Computed values

According to r2SCAN, an In atom (bonded to 5 O and 1 H; to 5 O without the defect; 1.92 Å from the defect) at interstitial H (charge -1; as H on metal; nearest metals In at 1.8 Å, In at 1.9 Å, Zn at 2.9 Å, In at 3.0 Å and In at 3.2 Å) in indium zinc oxide (amorphous, 2 In per 1 Zn) (remark: such values missed their lab check, which had only other elements; a learned potential made the glass; usually not the lowest form at this charge) has a nuclear quadrupole interaction constant C_Q(¹¹⁵In) of -119 MHz and a quadrupole asymmetry parameter η of 0.63.
At the r2SCAN level, an In atom (bonded to 6 O; 3.16 Å from the defect) at an O vacancy holding two H (charge +2; as one H on metal and a hydroxyl; the missing O was bonded to 3 In; nearest metals In at 2.2 Å, In at 2.3 Å, In at 2.4 Å, In at 3.2 Å and In at 3.2 Å) in amorphous In2O3 (remark: such values missed their lab check, which had only other elements; a learned potential made the glass) shows a nuclear quadrupole interaction constant C_Q(¹¹⁵In) of -71 MHz and a quadrupole asymmetry parameter η of 0.16.